Q: What does HISS give for substitutional Y on the Ti site in anatase (titanium dioxide) (net spin moment: 2 μB for charge +1, 1 μB for charge 0) (remark: the same atoms are lower as another defect; the host also self-traps holes; such values missed their lab check)?
A: The vertical absorption energy for exciting a valence band electron to the defect at charge +1 is 3.20 eV.

Q: What does DD-r²SCAN give for Si on Hf's site next to Si on Hf's site in monoclinic HfO2 in P21/c (net spin 1 μB at charge -1 and 0 μB at charge -2) (remark: one charge is never the lowest (negative U); such values missed their lab check)?
A: The vertical photoionization energy for electron emission from charge state -2 is 2.54 eV.

Task: estimate the DFT-r2SCAN result for interstitial H complexed with substitutional Mg on the Hf site in HZO in #7 (total spin moment of 1 μB in the +2 charge state and 0 μB in the +1 charge state, with a metastable structure in the +1 charge state) (remark: one charge would lose its carrier to a band; the host also self-traps holes; such energies were too low in their lab check).
Answer: vertical absorption energy for exciting a valence band electron to the defect at charge +2 1.02 eV